First-principles data

compound & symmetry & method & superconducting temperature by anisotropic Eliashberg theory, with spin-orbit coupling [K] \\
\hline
La2BiO2 & I4/mmm & anisotropic Eliashberg theory in PBEsol, with spin-orbit coupling & 0.3 \\